Simulation summary

formula; system; theory; shortest C–O distance [angstrom]; shortest C–N distance [angstrom]
gaseous dmap⁺; singlet, rearranged, cation of: 1-dimethylamino-2-propoxyl radical; ωB97X-D3(BJ); 1.212; 1.492